Q: What does MACE-MPA-0 (machine-learned potential) give for cassiterite (tin dioxide) (under uniaxial strain of -2% in the [001] direction)?
A: The lowest ω_opt(Γ) (< 0 if imaginary) is 109.6 cm^-1.

Q: What does PET-OMAD-S (machine-learned potential) give for MgPbSn2Te4 (magnesium lead tin telluride) [#10]?
A: The lowest ω_opt(Γ) (< 0 if imaginary) is 29.77 cm^-1.

Task: estimate the PET-OMat-S (machine-learned potential) result for the Mg-Nb-Rh compound MgNb2Rh3 [#123] (remark: without LO-TO splitting).
Answer: highest optical phonon frequency at Γ 291 cm^-1

Task: estimate the SevenNet-0 (machine-learned potential) result for BaGeF [#166].
Answer: bulk modulus 52 GPa

Task: estimate the PBEsol result for BaB2SiO6 [R-3].
Answer: ΘD (elastic) 548.1 K

Task: estimate the r2SCAN result for Ni2MoWGe4Si4 [#21] (fixed Ti2MoWGe4Si4 cell).
Answer: DOS near EF (about ±0.4 eV) 0.633 states/eV per atom

Q: What does PET-OMat-S (machine-learned potential) give for ZnAl4As4S [#160]?
A: The atomic volume is 23.0 Å^3/atom.

Q: What does r2SCAN give for Zr2MnB4 (zirconium manganese boride) [#71]?
A: The net magnetic moment μ is 0.37 Bohr magnetons per atom.

Q: What does PET-OMAD-S (machine-learned potential) give for 4H-silicon carbide (under biaxial strain of -0.5% in the (11-20) plane)?
A: The total energy per atom referenced to zero strain is 0.865 meV atom⁻¹ and the avg. in-plane stress (+ = tension) is -2.687 GPa.

Task: estimate the HSE06 result for Co3Ga2Ge2 (cobalt gallium germanide) [#71].
Answer: theoretical electronic band gap 0.00 eV

Task: estimate the PET-OMAD-S (machine-learned potential) result for In4GaAs3Sb2 [#160] (under biaxial strain of +1.5% in the (11-20) plane).
Answer: lowest ω_opt(Γ) (< 0 if imaginary) 27.15 cm^-1

Task: estimate the DD-PBE0 result for Ag2MgI4 (silver magnesium iodide) [#111].
Answer: theoretical minimum direct band gap 4.066 eV